Computed values

* hexagonal GaAlFeTa₆ (P6̄, No. 174): DFT-r2SCAN enthalpy of formation -0.17 eV/atom
* tetragonal SnCdPb₂Te₄ (P4mm, No. 99), Bi-for-Te substitution (Bi_Te) (next to 1 Cd, 1 Pb and 4 Sn), 1 in 16: DFT-HSE06 D(E) averaged from about 0.4 eV below to about 0.4 eV above EF 0.162 states/eV per atom
* monoclinic Zn₂Cd₃Te₄Se (Cm, No. 8): DFT-r2SCAN electron band mass 0.10 m_e
* orthorhombic Sn₃AuBa₂ (Fmmm, No. 69), Pd-for-Au substitution (Pd_Au), 1 in 4: r2SCAN+SOC (remark: doubtful: it includes the strain energy of another functional's geometry) ΔE_sub -0.02 eV
* U2Ir2In (P4/mbm), (100) surface, 11.4 Å film: DFT-HSE06 (remark: doubtful) vacuum work function 3.19 eV
* monoclinic SnSr₂I₆ (C2/m, No. 12): SevenNet-l3i5+D3(BJ) (machine-learned potential) volume 43.1 Å³ per atom
* MnRuCoGa (F-43m), (110) surface, 6.1 Å film: DFT-PBEsol surface energy 2.37 J m⁻²
* orthorhombic GaCuZr (Pnma, No. 62): DFT (LDA) calculated energy band gap 0.00 eV
* α-quartz silicon dioxide, Au-for-Si substitution (Au_Si), 16.7% Au: AK13 M_tot per cell 1 μ_B, maximum site-projected spin moment 0.273 μ_B
* hexagonal PtLaAs (P6₃/mmc, No. 194), neutral B interstitial (Bᵢ), 24-atom cell, from the pure elements: DFT-r2SCAN energy of formation 2.15 eV
* orthorhombic ordered Ta₀.₅Nb₀.₅Mo (Pmmm, No. 47): vdW-DF2 D(E) averaged from about 0.4 eV below to about 0.4 eV above EF 0.724 states/eV per atom
* MgZr2Ir3 (P4/mmm), Ru substituting for Ir (next to 6 Ir, 4 Mg and 4 Zr), 1 in 12: DFT (LDA) (remark: doubtful: it includes the strain energy of another functional's geometry) ΔE_sub 0.43 eV
* MoSi2-type Au2Al (I4/mmm), (101) surface, 6.2 Å film: DFT-HSE06 (remark: doubtful: it includes the strain energy of another functional's geometry) surface energy 1.20 J m⁻²
* trigonal AlPSiS (P3m1, No. 156), 2D sheet, 3 layers: HSE06+D3 energy of cleavage 0.28 J m⁻²
* tetragonal W₂V(001) slab (I4/mmm, No. 139), 4.6 Å film: TM (remark: doubtful: it includes the strain energy of another functional's geometry) surface energy 4.64 J m⁻²
* BSe (R3m), sheet, 2 layers: TASK (remark: doubtful) electron band mass 0.29 m_e
* kesterite-type copper zinc tin sulfide, Na-for-Cu substitution (Na_Cu) (site 2 of 2), 1 in 8: DFT-HSE06 calculated maximum gap around the Fermi energy 1.519 eV, calculated energy gap between occupied and unoccupied states 1.519 eV
* tetragonal Pt₂CoCr (P4/mmm, No. 123), neutral Co vacancy (V_Co), 32-atom cell, from the pure elements: DFT-PBEsol (remark: doubtful) energy of formation 1.24 eV
* tetragonal AlNi₂Ti₂(100) slab (P4/mbm, No. 127), 10.1 Å film: DFT-r2SCAN surface energy 2.53 J m⁻²
* SrHgO2, (11-20) film, about 12 Å thick, with Cd for the outermost Hg: DFT-HSE06 ionization potential 5.31 eV
* hexagonal ZnHf₄N₂S (P6̄m2, No. 187): DFT-PBEsol D(E) averaged from about 0.4 eV below to about 0.4 eV above EF 0.302 states/eV per atom
* orthorhombic Pt₂Hf₃Mg(110) slab (Pmc2₁, No. 26), 7.8 Å film: DFT-PBEsol vacuum work function 3.65 eV
* BaSrCaRuO6 (F-43m): DFT-r2SCAN (remark: not the ground state) D(E) averaged from about 0.4 eV below to about 0.4 eV above EF 0.325 states/eV per atom, spin polarization P close to the Fermi level 96.56 %, Hill-averaged shear modulus GH 36.38 GPa, Young's modulus (Voigt–Reuss–Hill average) 99.49 GPa, maximum site-projected spin moment 1.206 μ_B, Poisson's ratio (Voigt–Reuss–Hill average) 0.367
* hexagonal SnPdY (P6̄2m, No. 189): HSE12s K0 101 GPa